DFT results

Na3Sn2Cl7 in Cmc2_1, no. 36 by r2SCAN+rVV10 -> occupation n_5s per Sn atom 1.9, barycentre of the filled part of the Sn 5s band referenced to the valence band edge E_v -4.69 eV, occupation n_5p per Sn atom 1.4, occupation n_3p per Cl atom 5.6, barycentre of the filled part of the Cl 3p band referenced to the valence band edge E_v -2.76 eV